First-principles data

| compound | space group | case | method | remark | result |
|---|---|---|---|---|---|
| ZrHfO4 | No. 115 | -1% biaxial strain in the (001) plane | DFT-PBEsol | - | strain energy Es 4.415 meV atom⁻¹; average in-plane normal stress (+ tensile, − compressive) -6.124 GPa |
| Ba2TiVS6 | No. 164 | -1.5% biaxial strain in the (11-20) plane | DFT (LDA) | - | strain energy Es 4.059 meV atom⁻¹; average in-plane normal stress (+ tensile, − compressive) -2.088 GPa |
| galena (lead(II) sulfide) | - | +3% uniaxial strain along [110] | PET-OMAD-S (machine-learned potential) | - | strain energy Es 3.128 meV atom⁻¹; applied uniaxial stress (σ > 0 for tension) 1.327 GPa |
| Ba3ZrTi2O9 | No. 25 | -2.4% uniaxial strain along [010], other dimensions held | rigid-ion Morse (force field) | doubtful | strain energy Es 7.489 meV atom⁻¹; applied uniaxial stress (σ > 0 for tension) -7.716 GPa |
| CoPdNi2 | No. 25 | +2.4% biaxial strain in the (010) plane | EAM (force field) | - | strain energy Es 11.46 meV atom⁻¹; average in-plane normal stress (+ tensile, − compressive) 5.854 GPa |
| Ni2MnGa | Fm-3m | -0.5% biaxial strain in the (001) plane | PET-OMat-S (machine-learned potential) | - | strain energy Es -0.139 meV atom⁻¹; average in-plane normal stress (+ tensile, − compressive) 0.347 GPa |
| Ba3SrSi8 | No. 155 | +0.8% biaxial strain in the (11-20) plane | DFT-PBEsol | - | strain energy Es 1.160 meV atom⁻¹; average in-plane normal stress (+ tensile, − compressive) 0.988 GPa |
| MoTe2 (molybdenum ditelluride) | - | free-standing 2D crystal, +4% biaxial strain in its plane | LAK | - | strain energy Es 34.26 meV atom⁻¹; mean normal membrane stress (tension positive) 3.464 N/m |
| InGaO3 | No. 161 | +2% biaxial strain in the (10-10) plane, other dimensions held | MACE-MPA-0 (machine-learned potential) | - | strain energy Es 9.580 meV atom⁻¹; average in-plane normal stress (+ tensile, − compressive) 6.361 GPa |
| HfTiSi2 | No. 31 | -1.5% biaxial strain in the (001) plane | PET-OMAD-S (machine-learned potential) | - | strain energy Es 6.993 meV atom⁻¹; average in-plane normal stress (+ tensile, − compressive) -4.917 GPa |
| Mn3O4 (trimanganese tetraoxide) | No. 43 | -2.4% uniaxial strain along [001], other dimensions held | DFT-PBEsol | - | strain energy Es 3.734 meV atom⁻¹; applied uniaxial stress (σ > 0 for tension) -4.458 GPa |
| Mg2Cd2I5Cl3 | - | sheet, +1% biaxial strain in its plane | MACE-MPA-0 (machine-learned potential) | - | strain energy Es 0.999 meV atom⁻¹; mean normal membrane stress (tension positive) 0.320 N/m |
| Cu2ZnSnSe4 (CZTSe) | No. 121 | +1.6% biaxial strain in the (001) plane | DFT (LDA) | - | strain energy Es 2.511 meV atom⁻¹; average in-plane normal stress (+ tensile, − compressive) 1.161 GPa |
| SiGe5N8 | No. 6 | +0.75% biaxial strain in the (010) plane | DFT-PBEsol | - | strain energy Es 1.520 meV atom⁻¹; average in-plane normal stress (+ tensile, − compressive) 3.167 GPa |
| 4H-SiC | P63mc | +1.5% biaxial strain in the (0001) plane | Vashishta (force field) | - | strain energy Es 6.282 meV atom⁻¹; average in-plane normal stress (+ tensile, − compressive) 6.331 GPa |
| zinc-blende boron phosphide | No. 216 | +3% biaxial strain in the (001) plane | MACE-MPA-0 (machine-learned potential) | - | strain energy Es 12.78 meV atom⁻¹; average in-plane normal stress (+ tensile, − compressive) 5.922 GPa |
| GeSi5C5Sn | No. 156 | +0.5% biaxial strain in the (0001) plane | PET-OMat-S (machine-learned potential) | - | strain energy Es 0.514 meV atom⁻¹; average in-plane normal stress (+ tensile, − compressive) 1.336 GPa |
| Ti4Si3Ge | P2/m | +1.5% uniaxial strain along [100] | PET-MAD-S 1.6 (machine-learned potential) | - | strain energy Es 0.706 meV atom⁻¹; applied uniaxial stress (σ > 0 for tension) 1.019 GPa |
| Sr4HgCdGe2 | R-3m | -3% biaxial strain in the (11-20) plane | DFT-PBE | - | strain energy Es 13.09 meV atom⁻¹; average in-plane normal stress (+ tensile, − compressive) -2.402 GPa |
| La3YO6 | No. 8 | +2% biaxial strain in the (001) plane | PET-OMat-S (machine-learned potential) | - | strain energy Es 8.590 meV atom⁻¹; average in-plane normal stress (+ tensile, − compressive) 4.187 GPa |
| Ga3B3N5As | Cm | +0.8% uniaxial strain along [100] | DFT-PBEsol | - | strain energy Es 0.218 meV atom⁻¹; applied uniaxial stress (σ > 0 for tension) 0.995 GPa |
| cubic cesium lead tribromide | No. 221 | +1.2% uniaxial strain along [110] | CHGNet 0.3.0 (machine-learned potential) | - | strain energy Es 0.111 meV atom⁻¹; applied uniaxial stress (σ > 0 for tension) 0.064 GPa |
| Ti4Co5Pt | P4/mmm | +3% biaxial strain in the (001) plane, other dimensions held | DFT-PBE | doubtful | strain energy Es 27.25 meV atom⁻¹ |
| Sc3CoC4 | No. 71 | +2% biaxial strain in the (001) plane, other dimensions held | DFT-PBE | - | strain energy Es 11.63 meV atom⁻¹; average in-plane normal stress (+ tensile, − compressive) 8.224 GPa |
| MoAg | No. 123 | +1.2% biaxial strain in the (001) plane | DFT-PBEsol | doubtful | strain energy Es 4.982 meV atom⁻¹ |
| ZrPtS4 | No. 10 | -4.5% uniaxial strain along [010], other dimensions held | PET-OMat-S+D3(BJ) (machine-learned potential) | - | strain energy Es 20.86 meV atom⁻¹; applied uniaxial stress (σ > 0 for tension) -7.715 GPa |
| GeSi2N4 | Pm | +3.38% shear strain between [001] and [010] | PET-MAD-S 1.6 (machine-learned potential) | - | strain energy Es 3.697 meV atom⁻¹; shearing stress 3.195 GPa |
| MnFeCo3Ni3 | No. 99 | +4.5% uniaxial strain along [001] | MEAM (force field) | - | strain energy Es 11.48 meV atom⁻¹; applied uniaxial stress (σ > 0 for tension) 7.407 GPa |
| Li2N2S3O3 | No. 5 | +2% uniaxial strain along [100], other dimensions held | DFT (r2SCAN) | - | strain energy Es 0.718 meV atom⁻¹; applied uniaxial stress (σ > 0 for tension) 0.733 GPa |
| PdNiSi2 | Pmn21 | -2.4% biaxial strain in the (010) plane | PET-OMAD-S (machine-learned potential) | - | strain energy Es 9.956 meV atom⁻¹; average in-plane normal stress (+ tensile, − compressive) -5.129 GPa |
| In3GaAl2N6 | P3m1 | +1.6% uniaxial strain along [11-20] | PET-OMat-S (machine-learned potential) | - | strain energy Es 2.162 meV atom⁻¹; applied uniaxial stress (σ > 0 for tension) 3.137 GPa |
| Zr3VN4 | No. 221 | +1% biaxial strain in the (001) plane, other dimensions held | SevenNet-l3i5 (machine-learned potential) | - | strain energy Es 4.506 meV atom⁻¹; average in-plane normal stress (+ tensile, − compressive) 5.991 GPa |